Computed values

[r2SCAN+rVV10] Mo(110)-(2×1) with 0.5 ML of O in threefold hollow sites, surface Mo atom (bonded to 2 O and 10 Mo, and to Ge of the adsorbate; 1.1 Å below the adsorbate-free surface's top heavy atom) beside reacted GeH4 (split into GeH3 (on Mo) and H (on Mo)), adsorbed at an areal density of 0.89/nm² (remark: other products may be lower): shortest Mo–O bond length = 2.04 Å, Mo-O bond length (max) = 2.06 Å, shortest Mo-Mo bond distance = 2.65 Å, upper end of the Mo–Mo bond-length range = 3.17 Å, Mo–Ge(ads) bond length = 3.00 Å
[r2SCAN+rVV10] Ru(0001), with a quarter layer of O in hcp hollows (2×2), Mo atom (in ClMoO2; bonded to 2 O and Cl, and to O of the surface) of reacted MoO2Cl2 (split into ClMoO2 (on O and Ru) and Cl (on Ru)), coverage 0.99 per nm² (remark: other products may be lower): shortest Mo–O bond length = 1.75 Å, Mo-O bond length (max) = 1.79 Å, molybdenum–chlorine bond length = 2.27 Å, bond length between adsorbate Mo and surface O = 1.94 Å, Δz above the uppermost heavy atom of the adsorbate-free surface = 1.2 Å
[r2SCAN+rVV10] bare Pt(111) slab, Mo atom (in MoO2; bonded to 2 O, and to 4 Pt of the surface) of the adsorbed product of the step MoO2Cl* → MoO2* + Cl* (earlier: MoO2Cl2 dissociates at its bond to Cl), adsorbed at an areal density of 0.94/nm² (remark: the program warned about the relaxation's electronic state; the product may have lower forms): shortest Mo–O bond length = 1.69 Å, Mo-O bond length (max) = 1.70 Å, d_min(Mo_ads–Pt_surf) = 2.49 Å, longest Mo–Pt bond length to the surface = 3.18 Å, Δz above the uppermost heavy atom of the adsorbate-free surface = 2.1 Å
[r2SCAN+rVV10] bare Co(0001) slab, Mo atom (bonded to 2 O and 2 Cl, and to Co of the surface) of intact adsorbed MoO2Cl2, adsorbed at an areal density of 1.19/nm² (remark: partly dissociated, with a bond stretched by over 18%; at best metastable, as a reacted form is lower): shortest Mo–O bond length = 1.75 Å, Mo-O bond length (max) = 1.91 Å, shortest Mo–Cl bond length = 2.30 Å, Mo-Cl bond length (max) = 2.66 Å, bond length between adsorbate Mo and surface Co = 2.36 Å, Δz above the uppermost heavy atom of the adsorbate-free surface = 2.0 Å
[r2SCAN+rVV10] AlN(101̄0) with one OH adsorbed at each top-layer Al site and one H at each top-layer N site, Mo atom (in ClMoO2; bonded to 2 O and Cl, and to 2 O of the surface) of the adsorbed product of the step O-H* + MoO2Cl2 → O-MoO2Cl* + HCl, adsorbed at an areal density of 1.08/nm² (remark: the surface is metastable, as it has a lower form; the product may have lower forms): shortest Mo–O bond length = 1.69 Å, Mo-O bond length (max) = 1.71 Å, molybdenum–chlorine bond length = 2.30 Å, d_min(Mo_ads–O_surf) = 1.85 Å, longest Mo–O bond length to the surface = 2.47 Å, Δz above the uppermost heavy atom of the adsorbate-free surface = 1.4 Å
[r2SCAN+rVV10] bare GaN (101̄0) substrate, Mo atom (in Cl2MoO2; bonded to 2 O and 2 Cl, and to N of the surface) of reacted MoO2Cl2 (split into ClMoO2 (on Ga and N) and Cl (on Ga)), adsorbed at an areal density of 1.01/nm² (remark: other products may be lower): shortest Mo–O bond length = 1.67 Å, Mo-O bond length (max) = 1.76 Å, shortest Mo–Cl bond length = 2.26 Å, Mo-Cl bond length (max) = 2.89 Å, bond length between adsorbate Mo and surface N = 1.95 Å, Δz above the uppermost heavy atom of the adsorbate-free surface = 1.9 Å
[r2SCAN+rVV10] hydroxylated bixbyite In2O3(111), with 3.4 bridging OH per nm², Mo atom (in ClMoO2; bonded to 2 O and Cl, and to O of the surface) of the adsorbed product of the step O-H* + MoO2Cl2 → O-MoO2Cl* + HCl, coverage 0.56 per nm² (remark: the product may have lower forms): shortest Mo–O bond length = 1.73 Å, Mo-O bond length (max) = 1.74 Å, molybdenum–chlorine bond length = 2.26 Å, bond length between adsorbate Mo and surface O = 1.72 Å, Δz above the uppermost heavy atom of the adsorbate-free surface = 1.3 Å